AgCu2Al4 [I4mm] by HSE (remark: doubtful: it includes the strain energy of another functional's geometry) → ΔEf -0.04 eV atom⁻¹
VRh₂Ga [I4/mmm] by MACE-MPA-0 (machine-learned potential) → ΔEf -0.57 eV atom⁻¹
AuSn4Sb2 [C2/m] by GGA-PBEsol → ΔEf 0.00 eV atom⁻¹
Co₃Cu₄Al₇ [P4/mmm] by HSE (remark: doubtful) → ΔEf -0.37 eV atom⁻¹
Ag2CdSiS2Se2 [Fmm2] by HSE → ΔEf -0.52 eV atom⁻¹
Ir₄Al₃Sn₃ [P2/m] by GGA-PBEsol → ΔEf -0.46 eV atom⁻¹
La₄SnPb₃O₄ [I4mm] by TM → ΔEf -2.23 eV atom⁻¹
1T-TiTe2 [P-3m1] by r2SCAN+D3(BJ) → ΔEf -0.83 eV atom⁻¹ [measured: formation enthalpy = -50.9 kcal/mol]
BiPS [Pnma] by BEEF-vdW (remark: doubtful: it includes the strain energy of another functional's geometry) → ΔEf -0.08 eV atom⁻¹
Ag₅Cu₂ [R-3m] by GGA-PBEsol → ΔEf 0.07 eV atom⁻¹
Ti₆CoS₂ [P-62m] by vdW-DF-cx (remark: doubtful: it includes the strain energy of another functional's geometry) → ΔEf -0.95 eV atom⁻¹
V4AuC2S [P-6m2] by HSE (remark: doubtful: it includes the strain energy of another functional's geometry) → ΔEf -0.66 eV atom⁻¹
BaZnAlSi2 [I-4m2] by GGA-PBEsol → ΔEf -0.31 eV atom⁻¹
Mg₂VBr₆ [C2/m], two-dimensional crystal, number of layers: 1 by rev-vdW-DF2 → ΔEf -1.48 eV atom⁻¹
ZrReSe4 [C2/m], sheet, 1 layer by rVV10 → ΔEf -0.57 eV atom⁻¹
LaO₂ [Amm2] by LDA (remark: doubtful: it includes the strain energy of another functional's geometry) → ΔEf -3.08 eV atom⁻¹
Sr₆N₂OF₃ [C2/m] by GGA-PBEsol → ΔEf -2.18 eV atom⁻¹
Sc₄Zr₃TiCo₈ [Pm-3m] by GGA-PBEsol → ΔEf -0.35 eV atom⁻¹
ScAuIn [P-6m2] by LDA (remark: doubtful: it includes the strain energy of another functional's geometry) → ΔEf -0.61 eV atom⁻¹
Rb₂LiAs [Cmcm] by GGA-PBEsol → ΔEf -0.42 eV atom⁻¹
Sc2SnN [P63/mmc] by LDA (remark: doubtful: it includes the strain energy of another functional's geometry) → ΔEf -1.58 eV atom⁻¹
HgPF₆Br [P1] by LDA (remark: doubtful: it includes the strain energy of another functional's geometry) → ΔEf -2.28 eV atom⁻¹
MnRu5Ga4 [P4/mmm] by GGA-PBEsol → ΔEf -0.25 eV atom⁻¹
Au5Sn [R32] by PET-OMAD-S (machine-learned potential) → ΔEf -0.05 eV atom⁻¹ [measured: formation enthalpy = -34.8 kJ/mol (ζ′, hcp)]